Crystal; Space group; Case; lab value; Method; Remark; Result
SmAgCu4; F-43m; -; -; DFT-PBEsol; "not the ground state; doubtful"; "density of states within about 0.4 eV of the Fermi level 1.443 states/eV per atom; spin polarisation near the Fermi level 66.82 %"
GaTeCl; -; sheet; -; DFT (LDA); -; ionization energy 6.5 eV
ordered In0.5Ga0.5P (1 1 0) surface; #31; slab thickness = 10.7 Å; -; PBE0@PBE; -; ionization energy 5.4 eV
silver sesquioxide; #43; -; -; PBE+D4; -; computed band gap 0.4 eV
SrCaAsBr; #123; -; -; DFT-PBEsol; doubtful; "elastic constant C44 15.13 GPa; Poisson's ratio (Hill average) 0.259; longitudinal speed of sound in a polycrystal 4.175 km/s; transverse speed of sound in a polycrystal 2.382 km/s; elastic Debye temperature 258.2 K"
TaNbO5; P2/m; Zr substituting for Nb, 1 in 4; -; PET-OMAD-S (machine-learned potential); -; substitution energy -0.1 eV
CrTaO4; Cmmm; (100) surface, 6.5 Å film; -; DFT-PBE; -; "mean distance to the nearest neighbour 1.893 Å; distance between the film's outermost nuclei 5.984 Å; shortest distance between two atoms 1.818 Å"
příbramite (copper antimony diselenide); #62; (0 1 0) surface, slab thickness = 4.0 Å; CuSbSe2 (Pnma): electron affinity 3.84 eV (hydrazine solution-processed film, from valence band edge plus gap); DFT-PBEsol; -; electron affinity 4.3 eV